crystal; system; functional; remark; smallest bond length between Ru of the adsorbate and Zn of the surface [Å]; smallest bond length between Cl of the adsorbate and Zn of the surface [Å]; longest intra-adsorbate Ru-C bond length [Å]; longest intra-adsorbate C-O bond length [Å]; length of the Ru–Cl bond in the adsorbed state [Å]
RuCl2(CO)3 on the (0001) surface of ruthenium precovered with 15.7 zinc atoms per nm²; in-plane cell area 1.02 nm²; rev-vdW-DF2; it may split as it lands; 2.76; 2.39; 1.95; 1.16; 2.49